Simulation summary

otherwise H-covered Si(111), reaction AsH2C(CH3)3(g) → AsHC(CH3)3* + H* (dissociative adsorption) at two neighbouring top atoms (bare Si and bare Si), 1.15 nm² cell / HSE06-D3(BJ)//r2SCAN+rVV10 (remark: not checked against measurements) / adsorption energy of the reactant before it reacts (negative values mean binding): -1.46 eV / energy change on going from the separated reactants to the product: -2.90 eV
monoclinic HfO2, C–Si complex (C_{O}–Si_{Hf}), charge -1, spin 1/2, on the O site with 4 Hf at a mean 2.20 Å, about C1 symmetry, nucleus: Si with 3 O at 1.66 to 1.74 Å and 1 C at 1.85 Å, part of the defect, 1.85 Å from the atom with the most spin / r2SCAN on HSE06 geometries (remark: this charge is never the stable one; the isotropic part lacks core polarization) / Fermi-contact hyperfine coupling a for silicon-29: 46.9 MHz / anisotropic part b of the silicon-29 hyperfine interaction (where A∥ = a + 2b): -1.52 MHz
α-cristobalite SiO2(101) with 4.9 single silanols per nm² after addition of 4.9 HCl per nm², recoil ejection of HCl from the surface, HCl kicked as a whole along the outward surface normal, no covalent bonds to the surface, H 0.34 Å below the highest atom, 1.63 nm² cell, 0 K / r2SCAN+rVV10 on r2SCAN geometries (remark: not checked against measurements) / neutral HCl removal energy at frozen geometry: 0.70 eV
an extra Ni atom in organosilicate glass (SiCOH) with two methyl groups to three Si, charge +1, mean over cells / HSE06 on r2SCAN geometries (remark: not checked against measurements; the glass is a bond-switching model) / migration barrier over 10 Å from the lowest-energy site: 0.81 eV